First-principles data

LAK on r2SCAN geometries gives a Ga atom (bonded to 5 O at 1.81 to 2.17 Å) in a-In–Ga–Zn–O with cation ratio In:Ga:Zn = 1:4:1 (defect-free quenched configuration #4) (remark: such values missed their lab check; a learned potential made the glass) a C_Q (e²qQ/h) of ⁷¹Ga of 12.3 MHz.

PBEsol on r2SCAN geometries predicts that zinc substituting for carbon in dimolybdenum carbide (Pbcn, #60) (remark: not checked against measurements) has a solution energy of Zn relative to bulk Zn and diamond of 4.98 eV.